First-principles data

N2H4* → 2 NH2* on NH-precovered Mo(110) (7.1 NH/nm²), 1.12 nm² cell | RPBE//rev-vdW-DF2 (remark: the layer has a lower arrangement that the search missed; the search may have missed a lower arrangement of the layer) | forward activation barrier from the adsorbed reactant 0.28 eV | reverse activation energy relative to the separately adsorbed products 3.02 eV | transition-state destabilisation relative to the clean surface, both energies referenced to the gas (positive = less stable) 0.77 eV
Ru(acac)2(ad) → Ru(CH3C(O)CHC(CH2)O)(acac)(ad) + H(ad) on the (10-15) face of ruthenium, acac: acetylacetonate | optB88-vdW//rev-vdW-DF2 (remark: the same calculation in rev-vdW-DF2 missed its lab check) | forward activation barrier from the adsorbed reactant 0.46 eV